Computed values

geikielite (magnesium titanate) [No. 148], (0001) surface plane, 18.5 Å slab by HSEsol => calculated E_g^dir 5.267 eV [measured: bulk MgTiO3 (geikielite, R-3): band gap = 3.7 eV]
InGaSeTe [No. 160], freestanding sheet, 1 monolayer by HSE06@PBE => calculated E_g^dir 1.079 eV